DFT results

triclinic ordered ScBr₀.₅Cl₂.₅ (space group No. 1) was studied in r²SCAN, where its hole eff. mass (directional harmonic avg.) equals 2.052 m0.
Within GGA-PBEsol, tetragonal NbZr₂ScO₈ (space group No. 82) is found to have a hole eff. mass (directional harmonic avg.) of 1.745 m0, a C11 of 379.9 GPa, a C12 of 136.4 GPa, a C13 of 80.75 GPa and a C33 of 304.0 GPa.
cubic ordered Mg₂Sn₀.₇₅Ge₀.₂₅ (space group No. 221) was studied in mBJ, where its hole eff. mass (directional harmonic avg.) equals 0.194 m0.
Within PBEsol+U, tetragonal ordered MgGe₀.₅Si₀.₅N₂ (space group No. 82) (remark: doubtful) is found to have a hole eff. mass (directional harmonic avg.) of 1.393 m0.
Within GGA-PBEsol, rhombohedral ordered Cd₀.₆Zn₀.₄Te (space group No. 160) is found to have a hole eff. mass (directional harmonic avg.) of 0.167 m0, a VRH shear modulus G of 16.79 GPa, a polycrystalline Young's modulus (Hill) of 44.67 GPa, a C11 of 68.70 GPa and a C12 of 31.38 GPa.
monoclinic ordered In₀.₂₅Ga₀.₂₅Al₀.₅Sb₀.₂₅As₀.₇₅ (space group No. 8) was studied in DFT-LDA (remark: doubtful: the gap is so narrow that the bands may be inverted), where its hole eff. mass (directional harmonic avg.) equals 0.083 m0.
Within GGA-PBEsol, HgAt2 (space group P42/nmc) is found to have a hole eff. mass (directional harmonic avg.) of 0.187 m0.
Within GGA-PBEsol, rhombohedral ordered In₀.₂Ga₀.₆Al₀.₂P (space group No. 160) is found to have a hole eff. mass (directional harmonic avg.) of 0.277 m0, a VRH shear modulus G of 45.69 GPa, a polycrystalline Young's modulus (Hill) of 115.2 GPa, a C11 of 148.1 GPa and a C12 of 49.12 GPa.
orthorhombic HfSi₂GeO₈ (space group No. 65) was studied in GGA-PBEsol, where its hole eff. mass (directional harmonic avg.) equals 1.585 m0, its VRH shear modulus G equals 143.4 GPa, its polycrystalline Young's modulus (Hill) equals 361.8 GPa, its Hill-averaged Poisson ratio equals 0.262 and its longitudinal sound speed in the polycrystalline material equals 8.324 km/s.
Within r²SCAN, NaLuP2O6 (space group R3) is found to have a hole eff. mass (directional harmonic avg.) of 3.469 m0.
Within GGA-PBEsol, Mg4Bi6O13 (space group Amm2) (remark: doubtful) is found to have a hole eff. mass (directional harmonic avg.) of 2.156 m0.
tetragonal Zn₂HgBeTe₄ (space group No. 115) was studied in M11-L, where its hole eff. mass (directional harmonic avg.) equals 0.351 m0.